First-principles data

- InGa3Se4 (indium gallium selenide) (R3m, no. 160): r2SCAN+rVV10 me* 0.15 mₑ